DFT results

Task: estimate the DFT (r2SCAN) result for an H atom (of a hydroxyl; nearest O at 0.974 and 1.99 Å; its O has In at 2.19 Å (which has 6 O), In at 2.22 Å (6 O)) at interstitial H (charge -1; as a hydroxyl; nearest metals Zn at 2.6 Å, Zn at 2.6 Å, In at 2.7 Å, In at 2.7 Å and Zn at 3.0 Å) in amorphous In-Zn oxide (In:Zn = 1:1) (remark: such values missed their lab check, which had only other elements; a learned potential made the glass; it may ionize in a larger cell; metals trap two of the electrons, and in HSE06 such forms are almost never as stable as charge +1; includes a lasting rearrangement of the glass).
Answer: quadrupole coupling C_Q of ²H 0.267 MHz and field-gradient asymmetry η 0.10